At the SG4 level, CdIn2SnAs4 in I-42m shows a V/N of 28.0 A^3/atom.
According to r2SCAN, In7As5Sb2 in I-4m2 has a ρ of 5.554 g cm⁻³, a mean nearest-neighbour distance of 2.685 Å, a lattice constant a of 4.424 Å, a cell parameter along the c axis of 43.44 Å and an average distance from the In site to its 4 nearest neighbors of 2.703 Å.